oxygen vacancy in TiN(111)/a-HfO2/TiN(111) stack with 5.2 extra O atoms per nm², in a-HfO2, 3.6 Å from the outermost atomic plane of the electrode at interface 1, coordinated by 4 Hf, 8.6×10¹³ cm⁻²
functional: r2SCAN
remark: one site in one model
electrons donated by the defect to the electrode (Bader): 0.11
shortest distance across the vacancy, Hf-Hf: 3.05 Å